Crystal & System & Method & Remark & Result \\
\hline
Mg and Ti co-doped wurtzite AlN (16.7% and 16.7% of cation sites, respectively) & (0001) film, +1% biaxial strain, Al32Mg8Ti8N48 SQS cell, homogeneous polarization switching via the h-BN-like structure & r2SCAN & the same calculation in r2SCAN+rVV10 missed its lab check; real films switch at far lower fields & forward intrinsic coercive field (maximum-slope estimate from the switching path) 20.5 MV/cm; intrinsic coercive field for backward switching, from the steepest slope of the energy path 20.0 MV/cm \\
dissociative electron attachment to gas-phase Pd(CO)3 producing Pd(CO)2⁻ and CO & - & CCSD(T)//ωB97X-D3(BJ) & not checked against measurements & thermochemical threshold at 0 K 0.21 eV \\